rev-vdW-DF2 run on triclinic C2ClNO in P-1, no. 2, at p = 0.5 GPa finished: atomic volume = 16.3 A^3/atom
SevenNet-l3i5 (machine-learned potential) run on cubic MnGa4 in Im-3m, no. 229 (remark: not the ground state) finished: atomic volume = 17.6 A^3/atom
r2SCAN meta-GGA run on cubic Ta7Ni in Im-3m, no. 229, (110)-plane biaxial strain: +1.5% finished: atomic volume = 17.3 A^3/atom
HSE06 hybrid DFT run on triclinic PbBiAsS5 in P-1, no. 2 finished: atomic volume = 26.6 A^3/atom